Compound  System  Theory  Average distance from scandium to the coordinated carboxyl oxygen [angstrom]  Mean bond length ⟨Sc–O$_{w}$⟩ [angstrom]  Number of hydrogen bonds donated to outer-sphere water molecules  Number of HOH···solute hydrogen bonds from the outer waters
Sc(C$_{2}$O$_{4}$)(H$_{2}$O)$_{5}$⁺ (aq)  capped trigonal prismatic, singlet, ligand bound by 2 carboxyl O; ligand, in any protonation state: oxalate  B3LYP-D4/C-PCM with 12 explicit outer waters  2.162  2.196  8  3